Q: What does PET-OMat-S (machine-learned potential) give for tetragonal Na2LiPSe4 in I-4 (remark: doubtful: the cell is unstable against strain in DFT)?
A: The elastic constant C44 is 12.16 GPa, the Poisson's ratio (Hill average) is 0.343, the longitudinal speed of sound in a polycrystal is 3.185 km/s, the transverse speed of sound in a polycrystal is 1.559 km/s and the elastic Debye temperature is 177.3 K.

Q: What does PET-OMat-S (machine-learned potential) give for rhombohedral Sc2In2AlN5 in R3m?
A: The formation energy is -0.84 eV/atom.

Q: What does r²SCAN give for orthorhombic SrCu3S2O2 in Amm2?
A: The density is 4.468 g/cm³, the mean distance to the nearest neighbour is 2.138 Å, the lattice constant a is 3.921 Å, the lattice constant b is 11.70 Å, the lattice constant c is 6.069 Å and the mean distance from O to its 3 nearest neighbours is 2.027 Å.

Task: estimate the r2SCAN+D3(BJ)-ATM result for VAgAl2 in P4/mmm.
Answer: density of states within about 0.2 eV of the Fermi level 0.328 states/eV per atom, Drude plasma energy (mean over directions) 3.816 eV, Drude plasma energy (in the basal plane) 3.922 eV, Drude plasma energy (along c) 3.594 eV, resistivity times mean free path, ρλ (mean over directions) 18.57 10⁻¹⁶ Ω m² and resistivity times mean free path, ρλ (in the basal plane) 17.21 10⁻¹⁶ Ω m²

Q: What does LDA give for orthorhombic Ga2Al2PSb3 in Fmm2?
A: The formation energy is -0.21 eV/atom.

Task: estimate the GGA-PBEsol result for monoclinic Cs2RbBr3F6 in C2/m.
Answer: calculated band gap 3.04 eV

Q: What does HSE give for trigonal Ca3Se2Te in P-3m1 (2 GPa)?
A: The volume is 27.1 Å³/atom.

Task: estimate the LDA+U result for CoSnF6 in R-3.
Answer: largest spin moment on one atom 2.696 μB

Q: What does GGA-PBEsol give for VRh2Pd in P4/mmm?
A: The resistivity times mean free path, ρλ (in the basal plane) is 8.130 10⁻¹⁶ Ω m², the resistivity times mean free path, ρλ (along c) is 9.155 10⁻¹⁶ Ω m², the Poisson's ratio (Hill average) is 0.277, the longitudinal speed of sound in a polycrystal is 6.342 km/s, the transverse speed of sound in a polycrystal is 3.523 km/s and the elastic Debye temperature is 490.8 K.

Q: What does SOGGA give for orthorhombic MgB2C2 in Pnnm?
A: The calculated band gap is 1.09 eV.

Task: estimate the r²SCAN result for Sc4AuZn3 in P4/mmm.
Answer: formation energy -0.55 eV/atom

Q: What does PET-OMAD-S (machine-learned potential) give for triclinic OsSi4Sb4 in P1?
A: The shear modulus (Hill average) is 53.56 GPa, the Young's modulus (Hill average) is 132.9 GPa, the Poisson's ratio (Hill average) is 0.241, the longitudinal speed of sound in a polycrystal is 4.937 km/s, the transverse speed of sound in a polycrystal is 2.885 km/s and the elastic Debye temperature is 336.7 K.